Calculated properties

Li8SiGeO8 in Amm2, #38, ε_[010] = +0.8%, uniaxial by DFT-PBEsol => mean electron mass 0.63 electron masses
WMoO6 in P4/nmm, #129, +0.5% biaxial strain parallel to (001) by DFT (r2SCAN) => lattice constant a 5.321 Å, lattice constant c 7.998 Å, density 5.512 g/cm³, mean distance to the nearest neighbour 1.815 Å, shortest distance from W to its first shell of neighbours 1.741 Å, longest distance from W to its first shell of neighbours 1.908 Å
BaPbTiSnO6 in P4_2/mmc, #131, ε_[001] = -1.6%, uniaxial by DFT-PBE => mean transverse strain 0.452 %
ScAl3O6 in R3, +2.4% uniaxial strain along [0001] by rigid-ion Morse (force field) => energy relative to the unstrained cell 5.609 meV/atom, uniaxial stress, positive in tension 8.216 GPa
LiLu4ScS8 in F-43m by LAK => calculated smallest direct gap 2.698 eV
Pb2SnZr3O9 in P-3m1, #164 by DFT-PBEsol => volume 14 Å³ per atom
InBP2 in R3m by PW91 => energy of formation 0.1 eV per atom
MnCoPd3Fe3 in Pmm2, #25 by DFT-PBEsol => density of states within about 0.2 eV of the Fermi level 0.910 states/eV per atom, spin polarisation near the Fermi level -67.18 %, largest spin moment on one atom 3.611 μB